Simulation summary

- InAl₃BAs₅(112̄0) surface [R3m], 7.9 Å film: HSE (remark: doubtful: it includes the strain energy of another functional's geometry) surface energy 0.51 J m-2
- VIr₈Ni₂(100) surface [C2/m], 13.0 Å film: HSE work function 4.84 eV
- beta-molybdenum disilicide, point defect Be_{Si}, 1 in 18: SCAN+rVV10 (remark: doubtful: it includes the strain energy of another functional's geometry) ΔE_sub -0.06 eV
- GeSi13 [Cm], neutral Si vacancy (site 13 of 13), 28-atom cell, Ge-rich: TPSS (remark: doubtful: it includes the strain energy of another functional's geometry) energy of formation 3.34 eV
- Nb₃Cr [Fm3̄m]: HISS N(E) within ~0.2 eV of EF 0.995 states/eV per atom, ⟨vF⟩ 5.309 10⁵ m/s
- Rh₃Cu [I4/mmm]: HSE03 N(E) within ~0.2 eV of EF 0.984 states/eV per atom
- NbSnS₂Se₂ [P3̄m1], point defect Fe_{Sn}, 1 in 4: HSE (remark: doubtful: it includes the strain energy of another functional's geometry) ΔE_sub 0.58 eV
- TiPd₇ [I4/mmm]: r²SCAN average volume per atom 14.9 Å³/atom
- Sc3GaAl2N6 [P3m1], P substituting for N (site 6 of 6), 1 in 18: LDA (remark: doubtful: it includes the strain energy of another functional's geometry) ΔE_sub 2.19 eV
- In₃NP₂ [P3m1], neutral point defect Vac_{N} (site 2 of 2), 36-atom cell: r²SCAN total spin moment per cell 1 μB, max. atomic spin moment ms 0.086 μB
- YNi₃AlB [P6/mmm], neutral point defect Cᵢ, 36-atom cell, from the pure elements: SevenNet-l3i5 (machine-learned potential) energy of formation 1.12 eV
- PtPd₂Ni₄ [R3m]: EAM (force field) average volume per atom 12.7 Å³/atom